DFT results

## LiCo₂O₄ (Fd-3m), neutral Co_Li, 28 atoms/cell
r2SCAN results
maximum atom-resolved spin moment: 2.480 Bohr magnetons

## YZnSn₂ (P4/nmm), (1 0 0) slab, d_slab = 8.6 Å
rVV10 results
average DOS within approximately ±0.2 eV of the Fermi level: 0.461 states/eV per atom

## Al5NP4 (Imm2)
PBEsol results
harmonic mean of the directional hole effective masses: 0.430 mₑ

## C54 TiGe2 (Fddd)
LDA results
average DOS within approximately ±0.2 eV of the Fermi level: 0.350 states/eV per atom

## Ga₆AlAs₄Sb₃ (P1), P_As (site 2 of 4), 1 of 8 replaced
HSE06 results
energy of substitution: 0.0 eV

## Ta₄Nb₄Pb (Imm2)
SevenNet-0 (machine-learned potential) results
bulk modulus B: 156 GPa

## ordered MnCl₀.₅I₂.₅ (Amm2)
vdW-DF2 results
average DOS within approximately ±0.4 eV of the Fermi level: 0.651 states/eV per atom
spin polarization near EF: 71.12 %
maximum atom-resolved spin moment: 3.707 Bohr magnetons

## Mg₅Ag₆Al (C2/m)
r2SCAN results
a-axis lattice constant: 8.007 Å
b lattice parameter: 13.97 Å
lattice constant c: 4.634 Å